Computed values

Zr4PdAu (P4/mmm) | r²SCAN | volume: 20.6 Å³/atom
BaSn5Te6 (C2/m) | PBEsol (remark: doubtful) | hole mass (harmonic mean over directions): 0.105 m_e
InGa2TeSe2 (Cm), atomically thin sheet, 2-layer stack | r2SCAN+D3(BJ) (remark: doubtful) | electron affinity: 3.85 eV
La2RuAlO6 (R-3) | SevenNet-0 (machine-learned potential) | elastic constant C44: 43.20 GPa | Poisson's ratio (Hill average): 0.392 | longitudinal speed of sound in a polycrystal: 5.749 km/s | transverse speed of sound in a polycrystal: 2.428 km/s | elastic Debye temperature: 356.8 K